Simulation summary

ScPd5Ag2, (100) film, about 8 Å thick ({110} on the underlying tetragonal axes), with Zn for the outermost Ag; HSE12; workfunction: 4.31 eV
Rh3Cu (P-6m2), (11-20) surface, 5.3 Å film; r2SCAN+SOC (remark: doubtful: it includes the strain energy of another functional's geometry); E_surf: 2.45 J m-2
CoPdSi (P4/nmm); BEEF-vdW; computed bandgap energy: 0.00 eV
As2LaU (P4/mmm); DFT (PBEsol); magnetization M: 0.61 Bohr magnetons per atom
AuCuIn6La2 (Amm2); PET-OMAD-S (machine-learned potential); enthalpy of formation: -0.43 eV atom⁻¹
NiSr2 (P-1); DFT (PBEsol); computed bandgap energy: 0.00 eV
NiV2O6 (Amm2), (010) surface, 5.3 Å film; r2SCAN meta-GGA; magnetization M: 0.22 Bohr magnetons per atom
S4Se6Sn4Zr (P3m1), substitutional Sb on the Se site (Sb_Se) (site 4 of 6), 1 out of 18; HSE06+D3(BJ) (remark: doubtful); net spin magnetisation per cell: 0.000 Bohr magnetons; maximum local spin moment: 0.000 Bohr magnetons
Co3Mo2Rh3 (Pm); DFT (PBEsol); average DOS within approximately ±0.4 eV of the Fermi level: 0.854 states/eV per atom; spin polarization near EF: -0.27 %; maximum local spin moment: 0.645 Bohr magnetons; alloy formation enthalpy from the P63/mmc parent compounds MoCo3 and MoRh3: 33.81 meV per atom
K2SSb2Se2Te (P1); DFT (PBEsol); computed bandgap energy: 0.61 eV
Ta2NiGe (P21/m), (100) surface, 9.6 Å film; HSE06 hybrid DFT; average DOS within approximately ±0.2 eV of the Fermi level: 0.486 states/eV per atom
CaLaCuTe3 (Cmcm), Li substituting for Cu, 1 in 6; HSE06 hybrid DFT; computed largest spacing between adjacent energy levels near the Fermi level: 1.351 eV; computed energy separation between the highest filled and lowest empty states: 1.351 eV